Y2Sc2Si3 (P-6m2), (11-20) surface, 9.4 Å film by GGA-PBEsol -> electron work function 3.7 eV
θ-Al2O3(100) slab, 11.5 Å slab by HSE06@PBE -> calculated minimum direct energy gap 6.369 eV [experiment: bulk Al2O3 (α, R-3c): band gap 8.7 eV (single crystal)]
LaAuGe (P63mc), (11-20) surface, 4.5 Å film by WC -> electron work function 3.6 eV
Ge3Si3N8 (P-6), neutral N vacancy (next to 2 Ge and 1 Si), 28-atom cell, from the pure elements by r2SCAN+D3(BJ) (remark: doubtful: it includes the strain energy of another functional's geometry) -> defect formation energy 3.6 eV
Si3CO8 (C2), neutral O vacancy (VO) (site 1 of 4), supercell of 24 atoms by GGA-PBEsol -> avg. 1NN radial relaxation around the defect (+ outward, − inward) -0.248 angstrom, maximum atomic displacement in the host lattice 0.502 angstrom
karrooite (MgTi2O5), (001) facet, 10.0 Å slab by MACE-MPA-0 (machine-learned potential) -> specific surface energy 1.1 J m⁻²
SnGeSSe, two-dimensional structure by GGA-PBE (remark: doubtful) -> VBM depth below vacuum 4.8 eV
InGa3Sb4 (P-43m) by GGA-PBEsol -> ΔE_f -0.1 eV per atom
LiInSe2 (Pna21), (010) surface, 4.3 Å film by r2SCAN+rVV10 (remark: doubtful: it includes the strain energy of another functional's geometry) -> specific surface energy 0.5 J m⁻²
B2 VFe(110) slab, 4.0 Å slab by GGA-PBEsol -> mean NN distance 2.303 angstrom, vertical distance between the film's topmost and bottommost nuclei 2.020 angstrom, shortest interatomic distance 2.303 angstrom
In12P6As3Bi2Sb (P1) by GGA-PBEsol -> average bond length from Bi to its 4 closest atoms 2.825 angstrom
Ta6SnSi (Pm-3) by r²SCAN -> D(E) averaged from about 0.4 eV below to about 0.4 eV above E_F 0.915 states/eV per atom
YNbSi4 (C2), Sc dopant on a Nb site (ScNb), 1 of 5 replaced by GGA-PBEsol -> energy of substitution -0.4 eV
TiMoGe2 (P-6m2) by r²SCAN -> D(E) averaged from about 0.2 eV below to about 0.2 eV above E_F 0.542 states/eV per atom, ⟨v_F⟩ 3.922 10⁵ m/s
ScInAl2O6 (R3), neutral In-on-Al antisite (site 2 of 2), 40-atom cell, from the pure elements by DFT-LDA (remark: doubtful: it includes the strain energy of another functional's geometry) -> defect formation energy 4.5 eV
CoPd (R-3m), (11-20) surface, 5.4 Å film by GGA-PBE -> electron work function 4.5 eV
B2 MgAu(110) slab (Pm-3m), 6.9 Å slab by GGA-PBE (remark: doubtful: it includes the strain energy of another functional's geometry) -> specific surface energy 0.8 J m⁻²
ZrCl2, sheet by PBEsol+SOC -> conduction band minimum below the vacuum level 3.0 eV
SnGe2O6 (C2/c), Bi dopant on a Sn site (BiSn), 1 of 4 replaced by revPBE+D3 -> calculated width of the largest electronic gap close to E_F 1.827 eV, calculated energy gap between occupied and unoccupied states 0.070 eV
monoclinic Cr3S4(001) slab, 16.2 Å slab by PET-OMat-S (machine-learned potential) -> specific surface energy 1.2 J m⁻²
CeFeSi (P4/nmm) by GGA-PBE (remark: doubtful) -> D(E) averaged from about 0.2 eV below to about 0.2 eV above E_F 1.391 states/eV per atom, spin polarization ratio near the Fermi energy 47.44 %
GaAlN2(11-20) slab (P3m1), 9.5 Å slab by HSE06@PBE -> VBM depth below vacuum 6.7 eV
Ta2AsP (Imm2) by MACE-MPA-0 (machine-learned potential) (remark: without LO-TO splitting) -> ω_max(Γ) 340 cm^-1
Ba2CuO2Br (R-3m), neutral Ba vacancy (VBa), supercell of 24 atoms by GGA-PBE -> total magnetization of the cell 2 μ_B, maximum local spin moment 0.256 μ_B
W2Se3Te (P3m1) by PBE+D3(BJ) -> cell parameter a 3.332 angstrom, c lattice constant 13.03 angstrom
Th4As3P (Im-3m) by GGA-PBEsol -> mean atomic volume 23 Å³/atom
WGeSi(110) slab (I4mm), 4.6 Å slab by PET-MAD-S 1.6 (machine-learned potential) -> specific surface energy 1.9 J m⁻²
BiSeCl (Pnma), (010) surface, 6.2 Å film by MACE-MPA-0 (machine-learned potential) -> specific surface energy 0.4 J m⁻²
SiO2, (0001) surface slab, ca. 7 Å thick, outermost oxygen exchanged for sulfur by LAK -> conduction band minimum below the vacuum level 4.1 eV
eta-TiNi3(0001) slab, 6.2 Å slab by r²SCAN -> calculated bandgap 0.0 eV
ScInN2, (110) surface slab, approximately 9 Å thick, {100} in cubic notation, with gallium replacing the outermost scandium by GGA-PBEsol -> mean NN distance 2.187 angstrom, height difference Δz between the highest and lowest atoms 6.967 angstrom, minimum distance d_min from a substitution site to any atom in the rest of the slab 2.024 angstrom
pyrite-type ZnSe2 (Pa-3), (110) surface, 4.4 Å film by GGA-PBE -> VBM depth below vacuum 5.2 eV